First-principles data

DFT (PBE) run on NbC (F-43m), Sb substituting for Nb, 1 in 16 finished: unit-cell edge length a = 4.853 angstrom, relative change in volume per atom = 0.987 %
DFT (PBEsol) run on CoFe (R-3m), (10-10) surface, 4.3 Å film finished: surface energy σ = 2.74 J/m2
r2SCAN meta-GGA run on GeMoSi3W (No. 99), neutral W_Si (next to 4 Ge, 4 Mo, 1 Si and 1 W), 24-atom cell finished: density of electronic states g(E) within roughly 0.4 eV on either side of the Fermi level = 0.291 states/eV per atom
PW91 run on MnP-type GeNi, (010) surface, 6.9 Å film finished: density of electronic states g(E) within roughly 0.4 eV on either side of the Fermi level = 0.517 states/eV per atom
DFT (PBEsol) run on C5GeSi5Sn (No. 156), In_Si (site 1 of 5), 1 in 15 finished: density of electronic states g(E) within roughly 0.4 eV on either side of the Fermi level = 0.097 states/eV per atom
DFT-LDA run on AgGa2 (No. 123), neutral V_Ag, 24-atom cell finished: density of electronic states g(E) within roughly 0.4 eV on either side of the Fermi level = 0.377 states/eV per atom
r2SCAN meta-GGA run on Al8P3As2Sb3 (P3m1), Sn substituting for As (site 2 of 2), 1 in 6 finished: calculated maximum bandgap in the neighbourhood of the Fermi energy = 0.602 eV, calculated energy separation between the highest filled and lowest empty states = 0.000 eV
DFT (PBEsol) run on AgGeSc (No. 189) finished: formation energy = -0.63 eV/atom
DFT (PBE) run on rock-salt HfN (Fm-3m), (001) surface, 9.1 Å film finished: density of electronic states g(E) within roughly 0.2 eV on either side of the Fermi level = 0.466 states/eV per atom
DFT (PBEsol) run on SiGe (P63/mmc), neutral Ge vacancy, 32-atom cell, Ge-rich finished: E_form = 3.05 eV
HSE06 hybrid DFT run on As2Ga3P (No. 44), (010) surface, 12.0 Å film finished: valence band maximum below the vacuum level = 5.43 eV
HSEsol run on 2H-CuInO2 (No. 194) finished: calculated minimum vertical band gap = 2.367 eV
PBE+D3(BJ) run on AsCaTe3 (No. 148), two-dimensional crystal, 2 layers finished: mean NN distance = 2.691 angstrom, thickness d from the bottommost to the topmost atom = 11.13 angstrom, average interlayer distance d = 7.231 angstrom
DFT-LDA run on ScTe10V (No. 38), two-dimensional crystal, 2 layers (remark: doubtful) finished: density of electronic states g(E) within roughly 0.2 eV on either side of the Fermi level = 0.404 states/eV per atom, spin polarization near the Fermi level = 43.15 %
PET-MAD-S 1.6 (machine-learned potential) run on rock-salt CaSe (No. 225) finished: mean atomic volume = 26.3 Å^3/atom
PBE+rVV10L run on AlAs6GaIn4 (No. 1), neutral Al_i, 24-atom cell, from the pure elements (remark: doubtful: it includes the strain energy of another functional's geometry) finished: E_form = 2.04 eV
DFT (PBEsol) run on LaTe6Y, neutral V_Te (next to 2 La and 4 Te) in a sheet, 32-atom cell (remark: doubtful) finished: WF = 4.90 eV
WC run on SnSiO4, (100) film, about 9 Å thick (on the ordered crystal's own axes), with S for the outermost O finished: calculated electronic band gap = 0.00 eV
PBE+D3(BJ) run on GaS (No. 187) finished: hole effective mass (harmonic mean over directions) = 0.382 m₀
DFT-LDA run on HfS3 (No. 11) finished: hole effective mass (harmonic mean over directions) = 0.656 m₀
r2SCAN meta-GGA run on AsSiTa (No. 129), Hf_Ta, 1 in 8 finished: unit-cell edge length a = 3.511 angstrom, unit cell dimension c = 7.922 angstrom, average bond length at the dopant site (9 nearest neighbors) = 2.725 angstrom, relative change in volume per atom = 1.034 %
r2SCAN meta-GGA run on Ge3Sn (No. 164) finished: mean atomic volume = 25.8 Å^3/atom
r2SCAN meta-GGA run on HfO6Pb2Ti (No. 107) (remark: doubtful: it includes the strain energy of another functional's geometry) finished: energy relative to the composition-weighted average of PbTiO3 and PbHfO3 in their P4mm forms = 7.477 meV/atom
DFT (PBE) run on CNNbTa (No. 160) finished: density of electronic states g(E) within roughly 0.4 eV on either side of the Fermi level = 0.312 states/eV per atom